First-principles data

[LAK on r²SCAN geometries] low-density amorphous InGaZnO4 (5.24 g/cm³), In atom (neighbours O at 2.02, 2.11, 2.13, 2.15 and 2.18 Å; nearest metal In at 3.10 Å; 4.56 Å from the defect) at interstitial H (charge 0; as H on metal; nearest metals Zn at 1.7 Å, Zn at 2.3 Å, Zn at 2.9 Å, Ga at 3.1 Å and In at 3.4 Å) (remark: a learned potential made the glass; this form is never the stable one in HSE06): s-channel spin population in the atom's projector augmented-wave sphere = 0.000 electrons, p-projected spin density integrated over the atomic PAW sphere = 0.003 electrons, d contribution to the atomic spin moment inside the PAW sphere = 0.002 electrons